DFT results

Calculations on GeSn3 in P2/m with r2SCAN+SOC yield a density of electronic states g(E) within roughly 0.4 eV on either side of the Fermi level of 0.081 states/eV per atom. With PBE, we obtain for PbAl2SnO6 in R3 a G_VRH of 72.47 GPa, a Young's modulus (Voigt–Reuss–Hill average) of 186.7 GPa, an elastic modulus C11 of 300.1 GPa and an elastic modulus C12 of 120.4 GPa.